First-principles data

| Crystal | Space group | System | Theory | Average nearest-neighbor outward relaxation at the defect site [Å] | Maximum displacement of a host atom from its unrelaxed position [Å] |
|---|---|---|---|---|---|
| WSiC2 | R3m | neutral C-on-Si antisite, 28-atom cell | DFT (PBEsol) | -0.278 | 0.350 |